WVO4 (Cmmm) / MACE-MPA-0 (machine-learned potential) (remark: doubtful: it relaxed to a cell whose proportions differ from the given one's by over 8%) / mean atomic volume 11.5 A^3/atom
WNbS₂Te₂, 2D slab / GGA-PBE / average nearest-neighbor distance 2.539 angstrom / thickness between the outermost atoms 3.384 angstrom / length of lattice vector a 3.463 angstrom / unit-cell edge length b 6.006 angstrom / mean distance d_avg of the 6 nearest atoms from the Nb site 2.634 angstrom
trigonal NaMn₇O₇F (P3m1, #156), -0.8% uniaxial strain parallel to [0001] / GGA-PBE (remark: not the ground state) / maximum site-projected spin moment 4.009 μB / strain energy per atom 0.164 meV atom⁻¹ / tension-positive uniaxial stress -0.399 GPa
10H-zinc monosulfide, under 3 GPa / PBEsol0 / calculated VBM–CBM gap 3.98 eV; vs experimental value: ZnS (phase not stated) at ambient pressure: band gap = 3.68 eV (300 K, direct)
tetragonal BaSrZr₂O₆ (P4/mmm, #123) / GGA-PBE / theoretical density 5.620 g/cm^3 / average nearest-neighbor distance 2.267 angstrom / length of lattice vector a 4.205 angstrom / unit-cell parameter c 8.410 angstrom / mean distance d_avg of the 6 nearest atoms from the Zr site 2.103 angstrom
monoclinic Cu₂InAlO₄ (C2/m, #12), (001) in-plane biaxial strain of -0.5% / GGA-PBEsol / CBM effective mass 0.53 m₀
orthorhombic PtPd₃Ni₂Si₃ (Amm2, #38), +2% uniaxial strain parallel to [100] / GGA-PBEsol / longest Ni–X distance (X = first-shell neighbor) 2.360 angstrom / mean strain normal to the load axis -0.803 %
trigonal In₃Al₃N₅P (P3m1, #156), (0001) in-plane biaxial strain of +2.4% / GGA-PBEsol / density of states N(E) averaged over approximately EF ± 0.4 eV 0.106 states/eV per atom / average in-plane stress (tensile positive) 2.966 GPa
cubic ordered LiIn₀.₅Al₀.₅ (Fm-3m, #225) / PET-MAD-S 1.6 (machine-learned potential) / shear modulus (VRH average) 22.86 GPa / modulus of elasticity (Hill average) 57.47 GPa / stiffness matrix element C11 45.70 GPa / stiffness matrix element C12 36.29 GPa / stiffness matrix element C44 55.66 GPa / isotropic Poisson ratio (VRH) 0.257
Ag2SnWS6 (R3) / MACE-MPA-0 (machine-learned potential) / stiffness matrix element C11 40.33 GPa / stiffness matrix element C12 41.33 GPa / stiffness matrix element C13 14.13 GPa / stiffness matrix element C33 53.43 GPa / stiffness matrix element C44 -17.99 GPa
orthorhombic ordered Ge₀.₅Si₀.₅O₂ (Cmmm, #65), [010]–[100] shear strain: +1.5% / rigid-ion Morse (force field) / strain energy per atom 0.916 meV atom⁻¹ / shear component of the stress tensor 2.181 GPa
rhombohedral KO₃Br (R3m, #160), under uniaxial strain of +2.4% in the [1-100] direction, other dimensions fixed / GGA-PBE (remark: without LO-TO splitting) / ω_max(Γ) 758 cm-1
monoclinic B₄AlSbAs₄ (Cm, #8) / HSE06@PBE / calculated VBM–CBM gap 1.26 eV
orthorhombic TaNbV (Imma, #74), (001) in-plane biaxial strain of -1.5% / GGA-PBE / length of lattice vector a 5.119 angstrom / unit-cell edge length b 5.226 angstrom / unit-cell parameter c 7.480 angstrom / theoretical density 10.78 g/cm^3 / average nearest-neighbor distance 2.731 angstrom / minimum distance from V to its nearest neighbors 2.559 angstrom
FeSi-type osmium monosilicide (P2₁3, #198), (111) in-plane biaxial strain of +1% / GGA-PBEsol / strain energy per atom 3.897 meV atom⁻¹ / average in-plane stress (tensile positive) 4.834 GPa
FePtB (Cm) / r²SCAN / density of states N(E) averaged over approximately EF ± 0.4 eV 0.490 states/eV per atom / electron spin polarization in an energy window around EF -45.07 % / maximum site-projected spin moment 2.873 μB
Mo4S5Se3 (P3m1) / PBE+D3(BJ) / theoretical density 5.958 g/cm^3 / average nearest-neighbor distance 2.443 angstrom / length of lattice vector a 3.195 angstrom / unit-cell parameter c 24.63 angstrom / mean distance d_avg of the 6 nearest atoms from the Mo site 2.448 angstrom
MnBi2Se4, sheet / PET-OMat-S (machine-learned potential) / lowest q = 0 optical phonon frequency ν_opt (minus sign if imaginary) 25.54 cm-1
Ti4Co3Ni5Sn4 (P-43m) / r²SCAN (remark: doubtful: the average over energy may be far from the value at the Fermi level itself, and can even change the other way) / density of states N(E) averaged over approximately EF ± 0.4 eV 0.838 states/eV per atom
NaCsSe (P4/nmm) / GGA-PBEsol / CBM effective mass 0.32 m₀
4H-Ag (P63/mmc), -0.75% uniaxial strain along [1-100] / SCC-DFTB (tight binding) (remark: without LO-TO splitting) / ω_max(Γ) 106 cm-1
monoclinic ordered Hf₀.₇₅Ti₀.₂₅N (P2₁/m, #11), (100) in-plane biaxial strain of +2.4% / r²SCAN / density of states N(E) averaged over approximately EF ± 0.4 eV 0.330 states/eV per atom / strain energy per atom 20.82 meV atom⁻¹ / average in-plane stress (tensile positive) 12.24 GPa
orthorhombic W₂TaSi₆ (Fmmm, #69) / SevenNet-0 (machine-learned potential) / incompressibility 208 GPa
Au2SbCl (R3m) / GGA-PBE / mean atomic volume 27.8 A^3/atom